DFT results

We ran r2SCAN+rVV10 with HSE06 band edges on Al on Te's site in beta-TeO2 (Pbca) (remark: further charges may be stable) and found that its trap level E_t − E_v (0/−1) is 0.89 eV and its trap depth E_c − E_t (0/−1) is 2.40 eV.
We ran r2SCAN+rVV10 with HSE06 band edges on interstitial Hf in 1T-HfS2 (P-3m1) (in the growth that favours it most) (remark: further charges may be stable) and found that its ΔH_f (E_F = E_VBM + E_g/2) is -1.15 eV.
When a disordered solid solution of ZnTe₁₋ₓSeₓ (x = 0.244) (F4̄3m) is calculated with hybrid DFT (HSE06), the computed E_g^SOC is 1.92 eV and the computed E_g bowing factor is 1.10 eV.
When the (110) surface of rock-salt SrTe (Fm-3m) (ending in half a plane of SrTe over SrTe, from the bulk band edges) is calculated with hybrid DFT (HSE06), the ionization potential (IP) is 4.93 eV.
We ran hybrid DFT (HSE06) on the AlY₂F₉ (0001) surface (P3̄m1) (half a layer of F termination above Al, from the bulk band edges) and found that its ionization potential (IP) is 12.61 eV.
We ran r2SCAN with HSE06 band edges on F vacancy in Cd(HF)(AsF6)2 (P21/c) (site 4e at 0.35 0.72 0.16, in the growth that favours it most) (remark: From another starting structure this defect rearranged the whole cell, so a lower form exists, its energies are upper limits, and its levels may be wrong) and found that its defect formation energy at the valence band maximum (q = +1) is -2.94 eV, its defect formation energy at the valence band maximum (q = 0) is 1.43 eV and its defect formation energy at the valence band maximum (q = -1) is 6.25 eV.
We ran hybrid DFT (HSE06) on the Nb₆LuCl₁₈ (101̄1) surface (R3̄) (Cl termination above 2 Cl, from the bulk band edges) and found that its electron affinity (EA) is 4.99 eV.
We ran r2SCAN with HSE06 band edges on P substituting for Si in monoclinic Cu₂SiS₃ (Cc) (growth conditions most conducive to defect formation) and found that its ΔH_f (E_F = E_VBM + E_g/2) is 2.19 eV.
We ran r2SCAN+rVV10 on a (100) slab of PbSe₂ (lead diselenide) (Pa3̄) (Se termination above Pb, from the bulk band edges) and found that its ionization potential (IP) is 4.17 eV.
When Li substituting for Cd in wurtzite-stannite copper cadmium germanium sulfide (Pmn2₁) is calculated with r2SCAN with HSE06 band edges, the trap level E_t − E_v (0/−1) is 0.09 eV and the trap depth E_c − E_t (0/−1) is 1.59 eV.
We ran hybrid DFT (HSE06) on H in an interstitial position in defect chalcopyrite Al₂HgSe₄ and found that its trap level E_t − E_v (+1/−1) is 2.07 eV and its trap depth E_c − E_t (+1/−1) is 0.34 eV.
When the CuNi₃Ca₂Si₂ (101̄0) surface (P3m1) (half a layer of CaNi₂ termination above CaNiCu) is calculated with DFT (r2SCAN), the work function is 3.47 eV.